## SrLaAlO4 [I4mm]
PBEsol, at 300 K with vibrations results
volume at 300 K with vibrations by PBEsol: 12.66 Å³ per atom